Computed values

r2SCAN+rVV10 gives one CO molecule in amorphous GeS2 (at one cell's bottleneck, in a ring of 8 Ge and 8 S atoms, centred 2.48 Å from the nearest atom of the undisturbed glass, closest contact O to S 2.95 Å, at the transition state) (remark: a learned potential made the glass) a harmonic wavenumber ν̃ of the highest-frequency guest mode in a rigid glass matrix of 2150 cm^-1, a 2nd highest harmonic frequency of the guest (host atoms fixed) of 210 cm^-1, a 3rd highest guest harmonic frequency in the frozen-host approximation of 170 cm^-1, a 4th highest harmonic frequency from the guest-only partial Hessian of 110 cm^-1 and a 5th highest harmonic frequency from the guest-only partial Hessian of 80 cm^-1.